## Cd2Mn2SSe3 (space group P1, no. 1), uniaxial [001] strain of -1.2%
r2SCAN results
first-shell S bond distance (max.): 2.557 Å
mean lateral strain ε_lat: 0.431 %

## C20H12N4S4 (space group C2/c, no. 15), under 3 GPa
r²SCAN+D3(BJ) results
first-shell S bond distance (max.): 1.731 Å
(V − V0)/V0: -13.35 %

## Zr4Te5S (space group C2/m), +3% biaxial strain in the (010) plane
r2SCAN results
first-shell S bond distance (max.): 2.608 Å
lattice strain Δd/d0 of the (010) planes: -1.221 %

## C22H12S4 (space group P-1, no. 2), under 4 GPa
HSE06+D3 results
first-shell S bond distance (max.): 1.732 Å
(V − V0)/V0: -16.91 %

## AgCu2S2O10 (space group C2/m), -1% uniaxial strain along [010]
r2SCAN results
first-shell S bond distance (max.): 1.496 Å
mean lateral strain ε_lat: 0.211 %

## Sr2Bi2S7 (space group Imma), at 4 GPa
r2SCAN results
first-shell S bond distance (max.): 3.031 Å
(V − V0)/V0: -6.928 %

## Sn4Ge2S3Te3 (space group P2/m, no. 10), under 3 GPa
r2SCAN results
first-shell S bond distance (max.): 3.156 Å
(V − V0)/V0: -5.840 %

## AgCuS (space group Cmcm), -2% biaxial strain in the (001) plane
r2SCAN results
first-shell S bond distance (max.): 2.447 Å
lattice strain Δd/d0 of the (001) planes: 1.980 %

## C12H4I4O2S4 (space group P-1, no. 2), under 4.5 GPa
r²SCAN+D3(BJ) results
first-shell S bond distance (max.): 1.715 Å
(V − V0)/V0: -16.28 %

## HfZr2S3Te3 (space group Cm, no. 8), (001) in-plane biaxial strain of +1.2%
r²SCAN+D3(BJ) results
first-shell S bond distance (max.): 2.618 Å
lattice strain Δd/d0 of the (001) planes: -0.672 %

## SnGe6Se3S2Te2 (space group Imm2, no. 44), under 2 GPa
r2SCAN results
first-shell S bond distance (max.): 3.134 Å
(V − V0)/V0: -5.091 %

## dimorphite (tetraarsenic trisulfide), under 1.5 GPa
HSE06+D3 results
first-shell S bond distance (max.): 2.236 Å
(V − V0)/V0: -14.56 %

## Sn4Ge4SeSTe6 (space group P-1), +2.4% biaxial strain in the (001) plane
r2SCAN results
first-shell S bond distance (max.): 3.204 Å
lattice strain Δd/d0 of the (001) planes: -1.162 %

## Zr2SnSSe5 (space group Cm, no. 8), (001) in-plane biaxial strain of +0.8%
r²SCAN+D3(BJ) results
first-shell S bond distance (max.): 2.680 Å
lattice strain Δd/d0 of the (001) planes: -0.489 %

## Pb2CdSn3S6 (space group C2/m, no. 12), uniaxial [100] strain of -2%
PBEsol results
first-shell S bond distance (max.): 3.140 Å
mean lateral strain ε_lat: 0.470 %

## C7H9NO6S (space group P-1)
r²SCAN+D3(BJ) results
first-shell S bond distance (max.): 1.575 Å

## C6H9N3S2 (space group P21, no. 4), (001) in-plane biaxial strain of -2.4%
r²SCAN+D3(BJ) results
first-shell S bond distance (max.): 1.674 Å
lattice strain Δd/d0 of the (001) planes: 0.214 %

## ZrSn2S4Se2 (space group C2/m, no. 12), (001) in-plane biaxial strain of +1.5%
HSE06+D3 results
first-shell S bond distance (max.): 2.608 Å
lattice strain Δd/d0 of the (001) planes: -0.950 %

## sulfur (S) (space group P21/c, no. 14)
r²SCAN+D3(BJ) results
first-shell S bond distance (max.): 2.199 Å

## Cd5BeS3Te3 (space group Cm), -3.6% biaxial strain in the (001) plane
r2SCAN results
first-shell S bond distance (max.): 2.573 Å
lattice strain Δd/d0 of the (001) planes: 4.130 %

## HfTiS3Se (space group Pm, no. 6), (100) in-plane biaxial strain of +1.5%
HSE06+D3 results
first-shell S bond distance (max.): 2.531 Å
lattice strain Δd/d0 of the (100) planes: -0.560 %

## lutetium sulfide (Lu2S3) (space group Pnma, no. 62), uniaxial [001] strain of -2%
r2SCAN results
first-shell S bond distance (max.): 2.803 Å
mean lateral strain ε_lat: 0.561 %

## VSCl (space group C2/m, no. 12), uniaxial [010] strain of -1.6%
r²SCAN+D3(BJ) results
first-shell S bond distance (max.): 2.273 Å
mean lateral strain ε_lat: 0.315 %

## Cu2B2S3Se (space group Pc, no. 7), uniaxial [100] strain of +3%
r2SCAN results
first-shell S bond distance (max.): 1.990 Å
mean lateral strain ε_lat: -0.716 %